Calculations on strained Ge(100) (ε = +3%) with CH3SH adsorbed at a Ge–Ge surface dimer with PySCF (PBE-D3) yield a binding energy of the intact molecule of 0.894 eV, a barrier to moving the hydrogen of 0.0365 eV, a binding energy of the split molecule of 2.08 eV and an energy released on splitting of 1.18 eV.